First-principles data

With r²SCAN with half a core hole, we obtain for an O atom (neighbours Ga at 2.01 Å (which has 5 O), In at 2.04 Å (5 O), Ga at 2.08 Å (5 O), Ga at 2.18 Å (5 O)) in amorphous 2:3:1 indium-gallium-zinc oxide (defect-free quenched configuration #1, spectral broadening 1 eV, measured ZnO peak used as the energy calibration standard) (remark: such values missed their lab check; a learned potential made the glass) an onset energy of the oxygen K-edge NEXAFS spectrum at the 0.25 Mb level of 532.15 eV, a normalized first moment of the O K-edge XAS spectrum over 528–548 eV of 538.94 eV, an O K-edge XANES peak energy (peak 1 of 4) of 534.4 eV, an O K-edge absorption peak energy (2nd of 4 peaks) of 538.1 eV, a photon energy at the 3rd of 4 O K-edge absorption maxima of 540.6 eV and a position of the 4th of 4 absorption peaks at the O K edge of 542.5 eV.

With a collision-limit estimate on r²SCAN-D4//PBE0-D3(BJ), we obtain for the gas-phase reaction RuH2(PF3)4 → RuH2(PF3)3 + PF3 (remark: not checked against measurements) a log10 of an upper bound on the high-pressure rate constant in s⁻¹ at 200 °C of -1.9, a log10 of an upper bound on the high-pressure rate constant in s⁻¹ at 300 °C of 1.8 and a log10 of an upper bound on the high-pressure rate constant in s⁻¹ at 400 °C of 4.5.

With r²SCAN, we obtain for a Ga atom (bonded to 5 O; 3.10 Å from the defect) at interstitial H (charge -1; as a hydroxyl; nearest metals Ga at 2.3 Å, Ga at 2.5 Å, Ga at 2.7 Å, Ga at 2.8 Å and Ga at 3.0 Å) in Ga2O3 in the amorphous phase (remark: such values missed their lab check; a learned potential made the glass; metals trap two of the electrons; includes a lasting rearrangement of the glass) a C_Q(⁷¹Ga) of -11.9 MHz and an asymmetry η_Q of the quadrupole coupling tensor of 0.61.

Calculations on interstitial P in ceria (CeO2) in Fm-3m with DD-RSH-CAM (remark: a lower state may be missing; an unsure finite-size correction; this method missed its lab check on levels) yield a zero-phonon line (ZPL) for hole capture at q = +4 of 3.06 eV, a Franck–Condon shift for hole capture at charge +4 of 1.27 eV, an average phonon energy ⟨ħω⟩ for hole trapping at a defect of charge +4 of 64 meV, a lower bound on the HR factor for hole capture at charge +4 of 19.8, a classical hole capture barrier (q = +4) of 0.63 eV and a peak photon energy emitted if hole capture by the +4 charge state is radiative of 1.79 eV.

With r²SCAN, we obtain for Pd (palladium) in No. 225 (tensile axis ∥ [100], all other σ_ij = 0) (remark: a lower, probably false magnetic state was set aside; past the first instability in r2SCAN) a d_min(Pd–Pd) at peak stress (neighbor pairs of the unstrained lattice) of 2.57 Å and a length of the longest original Pd–Pd bond at the stress maximum of 3.24 Å.

Calculations on the reaction O-Fe(C5H5)* + H2O → O-Fe(OH)* + CpH (co-reactant's ligand exchange; following O-H* + FeCp2 → O-Fe(C5H5)* + CpH; the grafted Fe is bonded to one O and one OH of the surface) on α-cristobalite SiO2(101) with 4.9 single silanols per nm² (1.63 nm² cell) with transition-state theory on rev-vdW-DF2//r²SCAN+rVV10 (remark: r2SCAN+rVV10 missed its lab check on barriers; the products lie above the transition state) yield a log₁₀ of the first-order rate constant for crossing the barrier from an intermediate, in s⁻¹, at 300 °C of 7.0 and a log₁₀ of the first-order rate constant for crossing the barrier from an intermediate, in s⁻¹, at 400 °C of 7.8.

With transition-state theory on HSE06-D3(BJ)//r²SCAN+rVV10, we obtain for the reaction SnH4(g) → SnH3* + H* (dissociative adsorption; SnH3 goes to the Ge atom and H to the Sn atom) at neighbouring atoms of two dimers in one row (bare Ge and bare Sn) on clean Ge(001)-2x1 (2.56 nm² supercell) (remark: r2SCAN+rVV10 missed its lab check on barriers; a barrierless path may exist; a lower path may exist; may be too high, as neighbouring dimers tilt alike at a saddle) a common logarithm of the barrier-crossing frequency per free site, in s⁻¹, from the gas at 1 Torr and 300 °C of 0.7, a common logarithm of the barrier-crossing frequency per free site, in s⁻¹, from the gas at 1 Torr and 400 °C of 1.0, a common logarithm of the barrier-crossing frequency per free site, in s⁻¹, from the gas at 1 Torr and 500 °C of 1.3, a log10 k (s⁻¹) for barrier crossing from the adsorbed state, 300 °C of 5.7, a log10 k (s⁻¹) for barrier crossing from the adsorbed state, 400 °C of 6.7 and a log10 k (s⁻¹) for barrier crossing from the adsorbed state, 500 °C of 7.5.

With HSE06 (partly with r²SCAN force constants) + T-matrix and Boltzmann transport, we obtain for titanium in an interstitial position in zinc-blende gallium arsenide (charge state +1, 3 unpaired electrons, free-carrier scattering neglected, defect concentration 1 × 10²⁰ cm⁻³) (remark: the same calculation in r2SCAN missed its lab check on dopants that give free carriers; the defect's scattering is probably a little low; leaves out scattering by the defect's spin or reorientation) a phonon thermal conductivity k_ph at room temperature for a Casimir length of 20 nm of 5.50 W/(m·K), a phonon thermal conductivity k_ph at room temperature for a Casimir length of 100 nm of 11.2 W/(m·K) and a phonon thermal conductivity k_ph at room temperature for a Casimir length of 1000 nm of 21.0 W/(m·K).

With RPBE ΔSCF on r²SCAN+rVV10 geometries, we obtain for a Hf atom (bonded to 4 I, and to 3 Co of the surface) of intact adsorbed HfI4 on bare Co(0001) (coverage 1.19 per nm²) (remark: its lab check passed, but had no case like this; its calibration, in a metal, may not carry over; about the mean of a spin-split line; less sure for a transition metal in a compound) an E_B(Hf 4f7/2) (E_F = 0, calibrated to one experimental line) of 15.36 eV.

With optB88-vdW//rev-vdW-DF2, we obtain for dissociation of adsorbed AlI3 into AlI2* and I* on Al-terminated Al3Ti(110) bearing 3.6 CH3CH(CH3)O per nm² (supercell area of 1.4 nm²) (remark: the same calculation in rev-vdW-DF2 missed its lab check on clean surfaces' barriers; the saddle has no imaginary mode on a rigid slab; the layer rearranges into a higher form than its reference, and a lower one may exist; any barrier to entering the layer is left out) an E_TS relative to the gas-phase reactant of -1.01 eV.

Calculations on an In atom (neighbours O at 2.10, 2.17, 2.17 and 2.39 Å; H at 1.79 Å; nearest metal Zn at 3.02 Å; 1.79 Å from the defect) at an O vacancy with one H 2.7 Å away (charge -1; as H on metal; the missing O was bonded to 2 In and 2 Zn; the metals nearest to the vacant site are In at 1.7 Å, Zn at 1.9 Å, In at 2.0 Å, Zn at 2.7 Å and Ga at 3.6 Å) in amorphous 5:1:6 indium-gallium-zinc oxide with LAK ΔSCF on r²SCAN geometries (remark: not checked against measurements; a learned potential made the glass; it may ionize in a larger cell; metals trap two of the electrons, and in HSE06 such forms are almost never as stable as charge +1; without the cell's charged background, about 0.2 eV higher per unit of positive charge) yield an In 3d BE shift vs. mean In BE of the defect-free film of -0.21 eV.

With r²SCAN, we obtain for a Zn atom (bonded to 4 O; 3.15 Å from the defect) at an O vacancy holding two H (charge +2; as one H on metal and a hydroxyl; the missing O was bonded to 3 In and 1 Zn; nearest metals In at 2.2 Å, In at 2.4 Å, Zn at 2.5 Å, In at 3.1 Å and In at 3.2 Å) in amorphous 1:3:6 indium-gallium-zinc oxide (remark: not checked against measurements; a learned potential made the glass; without the cell's charged background, about 0.2 eV higher per unit of positive charge; with the core hole its sign may differ) an initial-state Zn 1s core-level shift (CLS) from the mean Zn binding energy in the defect-free film of 0.16 eV and an initial-state Zn 1s core-level binding energy shift relative to the same atom in the defect-free structure of 0.01 eV.

With HSE06-D3(BJ)//r²SCAN+rVV10, we obtain for the reaction Al* + 3 F* + en(g) → AlF3(en)(g) (en = ethylenediamine) at the added Al atom (originally bonded to 5 F) on α-AlF3(01-12) with one extra AlF3 formula unit (1.92 nm² supercell) (remark: not checked against measurements) a ΔE_rxn per atom removed (overall reaction) of 1.10 eV.

With r²SCAN+rVV10, we obtain for a Cl atom (bonded to Al of the surface; accepting an H bond from N) of reacted BCl3 (split into BCl2F (with F from the slab, with no bond to the surface) and Cl (on Al)) on AlN(10-10), with one F on each top Al and one H on each top N (coverage = 1.08/nm2) (remark: other products may be lower) a Cl(adsorbate)-Al(surface) bond distance of 2.12 Å, a d(H···A) of the H-bond accepted from N of 2.56 Å and a height above the topmost non-hydrogen atom of the adsorbate-free surface of 0.5 Å.

With r²SCAN+rVV10, we obtain for the reaction Si-H + CH3OH → Si-OCH3 + H2 of one molecule with one Si-H bond in hydrogenated a-Si containing 10 atomic percent hydrogen (represented by H12Si108) (d(Si–H) = 1.5 Å, site selected for a low-lying TS, Si attacked (Si–H 1.50 Å, Si–Si 2.32, 2.36, 2.37 Å), H leaving (bonded to 1 Si)) (remark: a learned potential made the glass; other bonds change too; some cells of the glass have a lower form) a zero-point vibrational energy correction for the pre-reactive complex with respect to the separated molecule and glass of 0.07 eV.

With B2GP-PLYP-D3(BJ)//ωB97X-D3(BJ), we obtain for the gas-phase dissociation TiCl3(hfac) → TiCl2(hfac) + Cl (hfac: hexafluoroacetylacetonato) (remark: not checked against measurements) a dissociation energy at 0 K of 3.27 eV.